Q: What does DFT-r2SCAN give for Ge2Lu2O5 (P-3m1) (at 3 GPa)?
A: The conduction-band effective mass is 0.38 m₀.

Q: What does DFT-PBE give for HfO4Zr (Cmmm)?
A: The directional harmonic mean hole mass ⟨1/mh*⟩⁻¹ is 2.041 m₀.

Task: estimate the DFT-PBEsol result for a two-dimensional crystal of GeTe.
Answer: IP 4.66 eV

Q: What does HSE03 give for a two-dimensional crystal of HfSeTe (+4.8% biaxial strain in its plane) (remark: doubtful)?
A: The IP is 5.50 eV.